crystal	symmetry	system	functional	remark	result
Al₂GaInO₆ (101̄0)	P3̄m1, No. 164	5.5 Å thick	PBE+D3(BJ)	doubtful: it includes the strain energy of another functional's geometry	surface energy 1.17 J/m2
Ba3SrIn2Ta2O12	I4mm	-	DFT (PBE)	doubtful: the cell and its end members may not have kept one structure	energy of mixing from Ba2InTaO6 and Sr2InTaO6 in the P4/mmm structure -0.081 meV/atom
Sb₄Se₃Te₃	C2/m, No. 12	-	PBE0@PBE	doubtful: the gap is so narrow that the bands may be crossed or inverted	calculated smallest direct gap 0.095 eV
ThTl3	Pm-3m	(111) surface, 11.0 Å film	DFT (PBEsol)	-	surface energy 0.77 J/m2